Relaxed structures from a DFT study of these cases:
- interstitial N in Mo5Si3 (I4/mcm)
- off-center N on Si's site in Mo5Si3 (I4/mcm)
- off-center N on Mo's site in Mo5Si3 (I4/mcm)
- interstitial N next to a vacancy of Mo in Mo5Si3 (I4/mcm)

They can include metastable forms and reference structures, such as a clean host or a free molecule. Learned potentials proposed many of the starting structures, and made any amorphous part.

A periodic cell (Mo119NSi72), relaxed in r2SCAN:
192
Lattice="-9.6414 9.6414 0 -9.6414 -9.6414 0 0 9.6414 14.6871" pbc="T T T"
Mo -10.389 -7.49 0.002
Si -8.042 -6.426 0.008
Mo -12.3 -5.568 0.002
Mo -6.965 -4.081 0.006
Si -11.257 -3.207 0.006
Mo -13.729 -2.665 0.013
Mo -8.898 -2.16 0.005
Si -6.428 -1.623 -0.001
Mo -11.809 -0.749 0.042
Mo -17.149 0.722 0.014
Mo -7.487 0.746 -0.001
Si -3.205 1.599 0
Mo -15.243 2.668 0.037
Mo -5.545 2.656 0
Mo -6.963 5.558 0.007
Mo -8.954 7.467 0.003
Si -12.931 1.639 0.14
Mo -9.648 -4.818 1.228
Mo -14.511 -0.035 1.246
Si -9.645 0.008 1.224
Mo -4.823 -0.005 1.222
Si -14.369 4.785 1.205
Mo -9.644 4.793 1.209
Si -4.816 4.815 1.228
Si -9.65 9.634 1.226
Si -8.029 -3.205 2.439
Mo -5.55 -2.678 2.438
Mo -7.486 -0.742 2.446
Mo -2.16 0.735 2.444
Mo -11.82 0.768 2.419
Si -6.432 1.607 2.449
Mo -18.548 2.158 2.448
Si -11.269 3.227 2.385
Mo -16.616 4.098 2.447
Mo -6.977 4.073 2.449
Si -8.044 6.417 2.43
Mo -10.386 7.475 2.443
Si -12.85 8.026 2.444
Mo -12.304 -4.083 2.45
Mo -10.384 -2.156 2.454
Si -12.854 -1.612 2.459
Si -16.1 1.604 2.461
Mo -8.899 2.155 2.454
Mo -13.75 2.66 2.461
Mo -4.082 2.657 2.45
Si -1.614 3.206 2.451
Mo -12.309 5.559 2.489
Mo -5.577 6.968 2.456
Mo -7.495 8.882 2.461
Mo -9.641 -4.819 3.672
Mo -14.475 -0.013 3.681
Si -9.65 0.004 3.668
Mo -4.821 -0.001 3.673
Si -14.465 4.824 3.669
Mo -9.641 4.806 3.668
Si -4.823 4.817 3.676
Si -9.65 9.638 3.673
Si -11.255 -3.209 4.898
Mo -8.9 -2.156 4.894
Si -6.428 -1.615 4.883
Mo -11.804 -0.744 4.897
Mo -7.482 0.736 4.897
Si -12.857 1.603 4.893
Si -3.21 1.61 4.897
Mo -10.392 2.161 4.881
Mo -15.212 2.658 4.904
Mo -5.56 2.659 4.899
Si -17.672 3.207 4.891
Si -8.029 3.202 4.896
Mo -12.308 4.062 4.906
Mo -2.663 4.079 4.897
Mo -16.622 5.563 4.897
Mo -6.985 5.56 4.897
Si -11.261 6.425 4.875
Mo -13.719 6.983 4.908
Mo -4.084 6.976 4.9
Mo -8.909 7.477 4.894
Si -6.439 8.024 4.908
Mo -11.805 8.899 4.899
Mo -7.49 10.378 4.897
Mo -10.386 11.801 4.899
Mo -9.641 -4.82 6.115
Mo -14.465 0 6.127
Si -9.643 0.004 6.114
Mo -4.821 0.001 6.125
Si -14.463 4.819 6.117
Mo -9.646 4.819 6.113
Si -4.821 4.819 6.122
Si -9.644 9.639 6.12
Si -8.029 -3.206 7.337
Mo -10.38 -2.155 7.338
Si -12.849 -1.611 7.34
Mo -7.477 -0.742 7.338
Mo -11.8 0.743 7.341
Si -6.434 1.615 7.347
Mo -8.902 2.16 7.342
Mo -13.721 2.66 7.345
Mo -4.073 2.661 7.342
Si -11.252 3.208 7.342
Si -1.609 3.212 7.345
Mo -16.62 4.083 7.341
Mo -6.982 4.081 7.34
Mo -12.302 5.56 7.336
Mo -2.658 5.565 7.346
Si -8.033 6.431 7.345
Mo -15.203 6.985 7.341
Mo -5.566 6.978 7.344
Mo -10.381 7.481 7.34
Mo -7.485 8.896 7.346
Mo -11.8 10.39 7.344
Si -6.437 11.255 7.34
Mo -8.902 11.803 7.343
Si -12.847 8.032 7.35
Si -9.638 0.003 8.564
Si -14.458 4.823 8.564
Mo -9.641 4.82 8.565
Si -4.816 4.819 8.569
Mo -14.456 9.65 8.575
Si -9.643 9.646 8.568
Mo -4.823 9.642 8.566
Mo -9.639 14.47 8.561
Mo -8.899 -2.148 9.784
Mo -11.801 -0.732 9.785
Mo -7.48 0.746 9.788
Si -12.848 1.615 9.789
Mo -10.379 2.161 9.788
Mo -15.197 2.661 9.787
Mo -5.567 2.659 9.763
Si -8.029 3.211 9.797
Mo -12.3 4.084 9.79
Mo -2.651 4.061 9.799
Mo -16.61 5.569 9.782
Mo -6.978 5.559 9.788
Si -11.251 6.434 9.787
Si -1.615 6.439 9.792
Mo -13.717 6.984 9.788
Mo -4.077 6.985 9.775
Mo -8.9 7.483 9.791
Si -16.069 8.036 9.797
Si -6.43 8.024 9.802
Mo -11.804 8.902 9.769
Mo -7.48 10.375 9.784
Si -12.85 11.249 9.841
Mo -10.387 11.813 9.813
Si -8.019 12.853 9.776
Si -9.641 0.004 11.015
Si -14.454 4.823 11.011
Mo -9.638 4.823 11.016
Si -4.827 4.822 11.016
Mo -14.459 9.65 11.029
Si -9.647 9.636 11.013
Mo -4.822 9.645 11.012
Mo -9.601 14.498 10.992
Mo -11.796 0.741 12.241
Mo -8.897 2.161 12.245
Mo -13.716 2.661 12.235
Si -11.25 3.208 12.238
Mo -6.966 4.087 12.249
Mo -12.299 5.563 12.244
Mo -2.677 5.608 12.158
Mo -15.191 6.977 12.237
Mo -5.552 6.966 12.245
Mo -10.398 7.49 12.235
Mo -0.733 7.484 12.241
Si -12.856 8.036 12.248
Si -3.208 8.046 12.235
Mo -17.125 8.91 12.234
Mo -7.484 8.904 12.238
Si -6.423 11.255 12.238
Mo -8.875 11.807 12.186
Si -11.214 12.947 12.208
Mo -6.962 13.731 12.23
Si -6.445 1.608 12.255
Si -17.652 6.45 12.253
Si -8.03 6.436 12.253
Mo -11.766 10.331 12.302
Mo -13.805 12.34 12.269
Mo -9.582 14.467 13.444
Si -9.645 -0.001 13.464
Si -14.453 4.818 13.464
Mo -9.647 4.822 13.464
Si -4.747 4.802 13.487
Mo -14.471 9.643 13.491
Si -9.623 9.628 13.467
Mo -4.822 9.639 13.465
N -12.072 12.079 13.504
Mo -4.056 6.959 14.683
Si -16.101 8.015 14.665
Mo -2.153 8.866 14.685
Mo -10.296 11.792 14.65
Si -8 12.85 14.685
Si -11.321 15.915 14.667
